Computed values

Cu [Fm-3m], solute Mo on the (100) surface, unreconstructed, with the step along [011], on the vicinal (9 -1 1) surface with terraces 11.4 Å wide, one Mo per 7.6 Å of step, with Mo in place of a top-layer Cu atom at the step's foot by DFT (PBEsol) => Δz above the unrelaxed step-edge atoms -1.66 Å, lateral position relative to the bulk-terminated step edge (lower-terrace side positive) 1.34 Å, shortest Mo-Cu interatomic distance 2.52 Å
elemental ruthenium [P6$_3$/mmc], O adatom on the (0001) surface, O adsorbed in an fcc hollow at the close-packed B-type step ({111}-like microfacet) and coordinated to 2 edge and 1 terrace Ru, one adsorbate per 8.1 Å of step, unreconstructed stepped (01$\bar{1}$9) surface, alternating A- and B-type steps, average terrace width 10.5 Å by DFT (PBEsol) => Δz above the unrelaxed step-edge atoms 1.31 Å, lateral position relative to the bulk-terminated step edge (lower-terrace side positive) -0.74 Å, shortest O-Ru interatomic distance 2.01 Å